Crystal  Space group  System  Functional  Remark  Result
La3Sc  -  (0001) film, about 8 Å thick, with Lu for the outermost La  PBEsol  doubtful  density of states within about 0.2 eV of the Fermi level 2.055 states/eV per atom
Hf2V2CN3  C2/m  (0 1 0) slab, 7.7 Å thick  LDA  -  density of states within about 0.2 eV of the Fermi level 0.648 states/eV per atom
PdNi  -  (110) thin film, ≈9-Å-thick layer, film plane {100} in the underlying cubic frame, outermost Pd exchanged for Cu  r2SCAN  -  density of states within about 0.2 eV of the Fermi level 1.124 states/eV per atom; spin polarisation near the Fermi level -75.87 %; largest spin moment on one atom 0.940 μB
MoN  P63/mmc  (10-10) slab, 4.9 Å thick  PBE  -  density of states within about 0.2 eV of the Fermi level 0.527 states/eV per atom
ScGe  Cmcm  (0 0 1) slab, 11.2 Å thick  PBE  -  density of states within about 0.2 eV of the Fermi level 0.548 states/eV per atom
GaAl2  Immm  (0 0 1) slab, 8.7 Å thick  PBE  -  density of states within about 0.2 eV of the Fermi level 0.456 states/eV per atom
CoFe  R-3m  (10-10) surface, 4.3 Å film  PBEsol  doubtful  density of states within about 0.2 eV of the Fermi level 1.143 states/eV per atom; spin polarisation near the Fermi level -65.25 %; largest spin moment on one atom 2.801 μB
In  -  (110) thin film, thickness ≈ 13 Å, Ag substituted for the outermost In  LDA  -  density of states within about 0.2 eV of the Fermi level 0.364 states/eV per atom
HfNbS4  P2/m  sheet, 4 layers  PBE+D3(BJ)  doubtful  density of states within about 0.2 eV of the Fermi level 0.406 states/eV per atom
NbMo  I41/amd  (1 1 0) slab, 6.7 Å thick  LDA  doubtful: the k-mesh, or the interpolation on it, may be too coarse  density of states within about 0.2 eV of the Fermi level 1.163 states/eV per atom
rock-salt LaSb  Fm-3m  (0 0 1) slab, 9.8 Å thick  r2SCAN+D4  doubtful  density of states within about 0.2 eV of the Fermi level 0.046 states/eV per atom
WMo2Si6  Immm  -  RPBE  -  density of states within about 0.2 eV of the Fermi level 0.083 states/eV per atom
HfTiSi2  P21/m  (0 1 0) slab, 5.6 Å thick  r2SCAN  -  density of states within about 0.2 eV of the Fermi level 0.430 states/eV per atom
RuNiCu3  I4mm  (110) surface, 3.6 Å film  PBEsol  doubtful  density of states within about 0.2 eV of the Fermi level 1.223 states/eV per atom; largest spin moment on one atom 0.514 μB
Zr2CS MAX phase  P63/mmc  (11-20) surface, 6.8 Å film  revPBE  -  density of states within about 0.2 eV of the Fermi level 0.519 states/eV per atom
Cu3Al2  -  (001) thin film, ≈8-Å-thick layer, film plane {210} in the underlying cubic frame, outermost Al exchanged for Zn  LDA (VWN)  -  density of states within about 0.2 eV of the Fermi level 0.367 states/eV per atom
HfZrSi2  Pmc21  (010) surface, 15.9 Å film  PBEsol  -  density of states within about 0.2 eV of the Fermi level 0.572 states/eV per atom
TaSi2  I4/mmm  (0 0 1) slab, 8.2 Å thick  PBEsol  -  density of states within about 0.2 eV of the Fermi level 0.383 states/eV per atom
GePb3C3Sn  P3m1  (11-20) slab, 5.9 Å thick  r2SCAN+rVV10  -  density of states within about 0.2 eV of the Fermi level 0.342 states/eV per atom
Fe3Ge  Pm-3m  (1 1 1) slab, 4.2 Å thick  r2SCAN  -  density of states within about 0.2 eV of the Fermi level 1.177 states/eV per atom; spin polarisation near the Fermi level -56.33 %; largest spin moment on one atom 2.849 μB
Sr2LaTaAs4  C2/m  (1 0 0) slab, 14.3 Å thick  r2SCAN  doubtful  density of states within about 0.2 eV of the Fermi level 0.246 states/eV per atom
NbWS4  Pm  -  LDA  -  density of states within about 0.2 eV of the Fermi level 0.443 states/eV per atom
CoNi2Al3  P-3m1  (10-10) slab, 17.5 Å thick  rev-vdW-DF2  -  density of states within about 0.2 eV of the Fermi level 0.637 states/eV per atom
BaAg2As2  I4/mmm  (1 0 0) slab, 9.0 Å thick  PBE  -  density of states within about 0.2 eV of the Fermi level 0.218 states/eV per atom
Co3Si  P63/mmc  -  WC  -  density of states within about 0.2 eV of the Fermi level 1.090 states/eV per atom
WMo2  Fmmm  (0 1 0) slab, 6.7 Å thick  LDA  -  density of states within about 0.2 eV of the Fermi level 0.903 states/eV per atom
WMoN  I41md  (1 1 0) slab, 4.5 Å thick  PBE  -  density of states within about 0.2 eV of the Fermi level 0.958 states/eV per atom
L10-ordered MnGa  -  -  r2SCAN  -  density of states within about 0.2 eV of the Fermi level 0.487 states/eV per atom; mean Fermi velocity 5.296 10⁵ m/s; spin polarisation near the Fermi level -23.30 %; largest spin moment on one atom 2.962 μB
orthorhombic Cu2GeSe3  Imm2  -  PBE+D3(BJ)  -  density of states within about 0.2 eV of the Fermi level 0.145 states/eV per atom
TiCo  Pm-3m  (1 1 0) slab, 4.1 Å thick  r2SCAN  doubtful  density of states within about 0.2 eV of the Fermi level 0.721 states/eV per atom; spin polarisation near the Fermi level 17.33 %; largest spin moment on one atom 0.877 μB
SrPd2Ge2  I4/mmm  (1 0 0) slab, 6.6 Å thick  r2SCAN  -  density of states within about 0.2 eV of the Fermi level 0.434 states/eV per atom
NiH  Fm-3m  (110) surface, 9.1 Å film  r2SCAN  -  density of states within about 0.2 eV of the Fermi level 0.560 states/eV per atom